tetragonal CuZrGe (P4/nmm, No. 129) was studied in r²SCAN+SOC, where its E_form equals -0.65 eV atom⁻¹. Ag2ZnTiS3Te (Cm) was studied in DFT-r2SCAN, where its E_form equals -0.71 eV atom⁻¹. Within MACE-MPA-0 (machine-learned potential), cubic Al2RhIr (Fm-3m, No. 225) is found to have an E_form of -1.03 eV atom⁻¹. Within MACE-MPA-0+D3(BJ) (machine-learned potential), La2LuScO6 (P21/c) is found to have an E_form of -3.81 eV atom⁻¹.